Computed values

At the r2SCAN+U level, triclinic Fe2 Mg1 O6 Sb1 (P1) shows an electrons per atom (filled shells, O 2p) of 5.2 and a band centre from the valence band top (filled shells, O 2p) of -4.38 eV.
According to r²SCAN, SrAl4S7 (Pmn21) has an electrons per atom (filled shells, Al 3p) of 1.6, an electrons per atom (filled shells, S 3p) of 4.9 and a band centre from the valence band top (filled shells, S 3p) of -1.88 eV.
According to r²SCAN, Tm2Fe17C3 (R-3m) has an electrons per atom (filled shells, Tm 5d) of 2.3, a band centre from the Fermi level (filled shells, Tm 5d) of -2.87 eV, an electrons per atom (filled shells, Fe 3d) of 6.7, a band centre from the Fermi level (filled shells, Fe 3d) of -2.64 eV, an electrons per atom (filled shells, C 2p) of 3.5 and a band centre from the Fermi level (filled shells, C 2p) of -4.60 eV.
At the r²SCAN level, monoclinic In1 Pd1 Pt1 (P21/m) shows an electrons per atom (filled shells, In 5p) of 2.1 and a band centre from the Fermi level (filled shells, In 5p) of -4.06 eV.
At the r2SCAN+U level, alluaudite-type AgCo3(HPO4)2(PO4) shows an electrons per atom (filled shells, Ag 4d) of 9.9, a band centre from the valence band top (filled shells, Ag 4d) of -1.40 eV, an electrons per atom (filled shells, Co 3d) of 7.2, a band centre from the valence band top (filled shells, Co 3d) of -2.64 eV, an electrons per atom (filled shells, H 1s) of 0.4 and a band centre from the valence band top (filled shells, H 1s) of -8.71 eV.
At the r2SCAN+rVV10 level, tetragonal Sb1 Te1 Th1 (P4/nmm) shows an electrons per atom (filled shells, Th 6d) of 2.7, an electrons per atom (filled shells, Th 5f) of 0.6, a band centre from the Fermi level (filled shells, Th 5f) of -2.21 eV, an electrons per atom (filled shells, Sb 5s) of 1.6, a band centre from the Fermi level (filled shells, Sb 5s) of -9.81 eV and an electrons per atom (filled shells, Sb 5p) of 3.3.
At the r²SCAN level, orthorhombic Ga1 Y2 Zn2 (Cmmm) shows an electrons per atom (filled shells, Ga 4p) of 2.6 and a band centre from the Fermi level (filled shells, Ga 4p) of -1.94 eV.
According to r²SCAN, hexagonal P2 Pd1 Ti2 (P63/mmc) has an electrons per atom (filled shells, Ti 3d) of 3.0, a band centre from the Fermi level (filled shells, Ti 3d) of -2.33 eV, an electrons per atom (filled shells, Pd 4d) of 9.0, a band centre from the Fermi level (filled shells, Pd 4d) of -4.91 eV, an electrons per atom (filled shells, P 3p) of 3.9 and a band centre from the Fermi level (filled shells, P 3p) of -4.43 eV.
According to r²SCAN, tetragonal In5 La4 Sr1 (P4/mmm) has an electrons per atom (filled shells, In 5p) of 2.1 and a band centre from the Fermi level (filled shells, In 5p) of -1.46 eV.
According to r²SCAN, orthorhombic Ru1 Zn2 Zr1 (Pmmn) has an electrons per atom (filled shells, Zr 4d) of 3.4, a band centre from the Fermi level (filled shells, Zr 4d) of -2.46 eV, an electrons per atom (filled shells, Ru 4d) of 7.7, a band centre from the Fermi level (filled shells, Ru 4d) of -2.16 eV, an electrons per atom (filled shells, Zn 3d) of 9.9 and a band centre from the Fermi level (filled shells, Zn 3d) of -7.50 eV.
According to r²SCAN, trigonal C1 Ge6 Nb10 (P-31m) has an electrons per atom (filled shells, Nb 4d) of 4.3, a band centre from the Fermi level (filled shells, Nb 4d) of -2.86 eV, an electrons per atom (filled shells, Ge 4s) of 1.2, a band centre from the Fermi level (filled shells, Ge 4s) of -9.85 eV, an electrons per atom (filled shells, Ge 4p) of 2.8 and a band centre from the Fermi level (filled shells, Ge 4p) of -3.88 eV.
At the r2SCAN+rVV10 level, C4H14Cl2N2O6Zn (C2/c) shows an electrons per atom (filled shells, N 2p) of 3.8, a band centre from the valence band top (filled shells, N 2p) of -6.69 eV, an electrons per atom (filled shells, H 1s) of 0.5, a band centre from the valence band top (filled shells, H 1s) of -5.96 eV, an electrons per atom (filled shells, Zn 3d) of 10 and a band centre from the valence band top (filled shells, Zn 3d) of -4.19 eV.
According to r²SCAN, tetragonal Al2 Hf1 Ir2 Mn2 Ta1 (P-4m2) has an electrons per atom (filled shells, Ir 5d) of 8.0, a band centre from the Fermi level (filled shells, Ir 5d) of -3.86 eV, an electrons per atom (filled shells, Al 3p) of 2.6 and a band centre from the Fermi level (filled shells, Al 3p) of -3.96 eV.
At the r²SCAN level, monoclinic Ir1 Pd8 Pt2 (C2/m) shows an electrons per atom (filled shells, Ir 5d) of 7.8, a band centre from the Fermi level (filled shells, Ir 5d) of -2.91 eV, an electrons per atom (filled shells, Pd 4d) of 9.2, a band centre from the Fermi level (filled shells, Pd 4d) of -2.82 eV, an electrons per atom (filled shells, Pt 5d) of 8.9 and a band centre from the Fermi level (filled shells, Pt 5d) of -3.05 eV.
According to r²SCAN, cubic Cu1 Ga1 Mg1 Rh1 (F-43m) has an electrons per atom (filled shells, Ga 4p) of 2.8 and a band centre from the Fermi level (filled shells, Ga 4p) of -3.73 eV.
According to r²SCAN, orthorhombic Ce3 In2 Pt3 Sn1 (Amm2) has an electrons per atom (filled shells, Ce 5d) of 2.2, a band centre from the Fermi level (filled shells, Ce 5d) of -2.56 eV, an electrons per atom (filled shells, Ce 4f) of 1.2, a band centre from the Fermi level (filled shells, Ce 4f) of -0.23 eV, an electrons per atom (filled shells, Pt 5d) of 8.9 and a band centre from the Fermi level (filled shells, Pt 5d) of -3.42 eV.
At the r²SCAN level, monoclinic As1 Li1 O6 Si2 (C2/c) shows an electrons per atom (filled shells, Si 3p) of 0.9, a band centre from the valence band top (filled shells, Si 3p) of -5.59 eV, an electrons per atom (filled shells, As 4s) of 1.5, a band centre from the valence band top (filled shells, As 4s) of -7.05 eV, an electrons per atom (filled shells, As 4p) of 1.6 and a band centre from the valence band top (filled shells, As 4p) of -4.60 eV.
According to r²SCAN, monoclinic S2 Se1 Te1 Y4 (P2/m) has an electrons per atom (filled shells, Y 4d) of 2.2, an electrons per atom (filled shells, Te 5s) of 1.6, a band centre from the Fermi level (filled shells, Te 5s) of -12.77 eV, an electrons per atom (filled shells, Te 5p) of 4.6, a band centre from the Fermi level (filled shells, Te 5p) of -4.30 eV and an electrons per atom (filled shells, Se 4p) of 4.7.
According to r²SCAN, monoclinic Na1 O8 S2 Tl1 (C2/m) has an electrons per atom (filled shells, Tl 6s) of 0.7, a band centre from the valence band top (filled shells, Tl 6s) of -6.55 eV, an electrons per atom (filled shells, Tl 6p) of 0.7, a band centre from the valence band top (filled shells, Tl 6p) of -5.53 eV, an electrons per atom (filled shells, S 3p) of 1.2 and a band centre from the valence band top (filled shells, S 3p) of -6.02 eV.
At the r2SCAN+U level, monoclinic Ba2 Cr1 La1 O6 (C2/m) shows an electrons per atom (filled shells, Ba 5p) of 5.9, a band centre from the valence band top (filled shells, Ba 5p) of -11.40 eV, an electrons per atom (filled shells, La 5d) of 1.4, a band centre from the valence band top (filled shells, La 5d) of -2.84 eV, an electrons per atom (filled shells, La 4f) of 0.3 and a band centre from the valence band top (filled shells, La 4f) of -1.80 eV.
At the r2SCAN+rVV10 level, orthorhombic Sb2 Sr1 Zn1 (Pnma) shows an electrons per atom (filled shells, Zn 3d) of 10, a band centre from the Fermi level (filled shells, Zn 3d) of -7.90 eV, an electrons per atom (filled shells, Sb 5s) of 1.8, a band centre from the Fermi level (filled shells, Sb 5s) of -9.33 eV, an electrons per atom (filled shells, Sb 5p) of 4.2 and a band centre from the Fermi level (filled shells, Sb 5p) of -2.64 eV.
At the r²SCAN level, trigonal Ga2 La2 Ni3 Pd1 (P3m1) shows an electrons per atom (filled shells, Pd 4d) of 9.2, a band centre from the Fermi level (filled shells, Pd 4d) of -3.67 eV, an electrons per atom (filled shells, Ga 4s) of 1.2, a band centre from the Fermi level (filled shells, Ga 4s) of -7.12 eV, an electrons per atom (filled shells, Ga 4p) of 2.4 and a band centre from the Fermi level (filled shells, Ga 4p) of -2.87 eV.
According to r²SCAN, tetragonal Mn2 V1 Zn1 (P4/mmm) has an electrons per atom (filled shells, V 3d) of 4.0, a band centre from the Fermi level (filled shells, V 3d) of -2.05 eV, an electrons per atom (filled shells, Mn 3d) of 5.8, a band centre from the Fermi level (filled shells, Mn 3d) of -2.66 eV, an electrons per atom (filled shells, Zn 3d) of 9.9 and a band centre from the Fermi level (filled shells, Zn 3d) of -7.39 eV.
According to r2SCAN+U, monoclinic Ag1 O8 P2 W1 (C2/m) has an electrons per atom (filled shells, O 2p) of 5.0 and a band centre from the valence band top (filled shells, O 2p) of -4.61 eV.
At the r²SCAN level, monoclinic Ag1 Sr2 Zn2 (C2/m) shows an electrons per atom (filled shells, Ag 4d) of 9.9, a band centre from the Fermi level (filled shells, Ag 4d) of -5.12 eV, an electrons per atom (filled shells, Zn 3d) of 10 and a band centre from the Fermi level (filled shells, Zn 3d) of -7.42 eV.
According to r2SCAN+U, trigonal I8 Mn2 Pu1 Rb1 (P-3) has an electrons per atom (filled shells, Rb 4p) of 6.0, a band centre from the valence band top (filled shells, Rb 4p) of -10.78 eV, an electrons per atom (filled shells, Mn 3d) of 5.2, a band centre from the valence band top (filled shells, Mn 3d) of -3.94 eV, an electrons per atom (filled shells, Pu 6d) of 2.0 and an electrons per atom (filled shells, Pu 5f) of 5.3.
According to r²SCAN, tetragonal Al1 Zn1 Zr6 (P4/mmm) has an electrons per atom (filled shells, Zr 4d) of 3.2, a band centre from the Fermi level (filled shells, Zr 4d) of -1.42 eV, an electrons per atom (filled shells, Zn 3d) of 9.9, a band centre from the Fermi level (filled shells, Zn 3d) of -6.79 eV, an electrons per atom (filled shells, Al 3p) of 2.5 and a band centre from the Fermi level (filled shells, Al 3p) of -2.15 eV.
According to r²SCAN, Au8Sn2Ge (C2/m) has an electrons per atom (filled shells, Au 5d) of 9.7, a band centre from the Fermi level (filled shells, Au 5d) of -4.52 eV, an electrons per atom (filled shells, Sn 5s) of 1.7, a band centre from the Fermi level (filled shells, Sn 5s) of -7.25 eV, an electrons per atom (filled shells, Sn 5p) of 2.6 and a band centre from the Fermi level (filled shells, Sn 5p) of -3.78 eV.
At the r2SCAN+rVV10 level, triclinic As1 Br1 F10 (P-1) shows an electrons per atom (filled shells, As 4s) of 0.6, a band centre from the valence band top (filled shells, As 4s) of -8.39 eV, an electrons per atom (filled shells, As 4p) of 0.9, a band centre from the valence band top (filled shells, As 4p) of -4.48 eV, an electrons per atom (filled shells, Br 4p) of 2.1 and a band centre from the valence band top (filled shells, Br 4p) of -7.18 eV.
At the r²SCAN level, trigonal Ca9 O2 Sn3 (P-3m1) shows an electrons per atom (filled shells, Sn 5s) of 1.7, a band centre from the valence band top (filled shells, Sn 5s) of -6.98 eV, an electrons per atom (filled shells, Sn 5p) of 4.5, a band centre from the valence band top (filled shells, Sn 5p) of -1.53 eV, an electrons per atom (filled shells, O 2p) of 5.4 and a band centre from the valence band top (filled shells, O 2p) of -5.02 eV.
According to r²SCAN, Na3CuO2 (Ibam) has an electrons per atom (filled shells, Cu 3d) of 9.6, a band centre from the valence band top (filled shells, Cu 3d) of -1.72 eV, an electrons per atom (filled shells, O 2p) of 5.3 and a band centre from the valence band top (filled shells, O 2p) of -2.84 eV.
According to r²SCAN, CaLaNpO6 (P-31c) has an electrons per atom (filled shells, La 5d) of 1.0, a band centre from the valence band top (filled shells, La 5d) of -2.43 eV, an electrons per atom (filled shells, La 4f) of 0.2, a band centre from the valence band top (filled shells, La 4f) of -1.45 eV, an electrons per atom (filled shells, Np 6d) of 1.7 and a band centre from the valence band top (filled shells, Np 6d) of -3.16 eV.